Computed values

HSE06 gives the (110) surface of Mg3VRh4 (space group P4/mmm) (10.8 Å film) a work function Φ of 4.15 eV.
LDA gives the (11-20) surface of CaLaPTe (space group R3m) (thickness t = 10.8 Å) an EA of 3.49 eV.
HSE06+D3(BJ) predicts that CNbSe2Ta (space group Cm) has a volume of 16.2 Å3/atom.
MS-PBEl gives a slab model of the (11-20) surface of LaSr2Te3 (parent-cubic {110} orientation, with a thickness of about 9 Å) a DOS near EF (about ±0.2 eV) of 0.328 states/eV per atom.
HSE06 predicts that a zinc-for-cadmium substitution (next to 4 Te) in Cd3Hg2STe4 (space group P1) (substituted fraction x = 1/9) has a substitutional energy of -0.08 eV.
r2SCAN predicts that a slab model of the (001) surface of EuVO4 (europium vanadate) (approximately 11 Å thick) has a total magnetic moment per atom of 1.00 Bohr magnetons per atom.
MACE-MPA-0 (machine-learned potential) predicts that LiTl2TiCl6 (space group R-3) (remark: without LO-TO splitting) has a highest-frequency Γ mode without LO–TO splitting of 286 cm⁻¹.
SevenNet-0 (machine-learned potential) gives Co6Ge2ScU3 (space group P3m1) a bulk elastic modulus of 134 GPa.